Computed values

In3YLa2Te6 (space group C2/m) was studied in MVS, where its theoretical Eg equals 0.45 eV. Within HSE06 hybrid DFT, SnZnCu2S4 (space group Pmc2_1) is found to have a theoretical Eg of 0.82 eV. MoCrW2 (space group P4/mmm) was studied in HSE06 hybrid DFT, where its theoretical Eg equals 0.00 eV. VZrMoS6 (space group P3m1) was studied in r2SCAN+rVV10, where its theoretical Eg equals 0.00 eV. Ti2PbBaO6 (space group Pmm2) (constrained to the BaPbSn2O6 lattice) was studied in r2SCAN meta-GGA, where its theoretical Eg equals 2.19 eV. Zr2TiPd2Ni2As4 (space group Pm) (-3% biaxial strain in the (001) plane) was studied in GGA-PBEsol, where its theoretical Eg equals 0.00 eV. GdCN2F (space group Cmcm) (constrained to the LaCN2F lattice) was studied in HSE06 hybrid DFT, where its theoretical Eg equals 4.02 eV. Cu3IrSc4 (space group I4/mmm) (ordered, space group I4/mmm, 42% unlike pairs) was studied in HSE06 hybrid DFT, where its theoretical Eg equals 0.00 eV.